Task: estimate the DFT (PBEsol) result for Sn2Ge8SeS5Te4 in Amm2, no. 38 (remark: doubtful: the cell and its end members may not have kept one structure).
Answer: excess enthalpy over a mechanical mixture of I4mm SnGe4Se3Te2 and I4mm SnGe4S3Te2 -0.571 meV atom⁻¹